Simulation summary

Calculations on Bi2(SO4)3 (C2/c) with r2SCAN yield a crystal elongation from the Wulff construction of 1.16, a degree of flatness of the equilibrium particle shape of 1.26, an area fraction of the dominant facet family in the Wulff shape of 31 %, an average surface energy γ_avg of the Wulff particle of 0.34 J m-2, an E_form (5 nm NP) of -1.428 eV/atom and a sphericity of the equilibrium crystal shape of 0.90.
Calculations on TaMnSb (I4/mmm) with r2SCAN yield a crystal elongation from the Wulff construction of 1, a degree of flatness of the equilibrium particle shape of 2.55, an area fraction of the dominant facet family in the Wulff shape of 51 %, an average surface energy γ_avg of the Wulff particle of 0.92 J m-2, an E_form (5 nm NP) of -0.002 eV/atom and a sphericity of the equilibrium crystal shape of 0.80.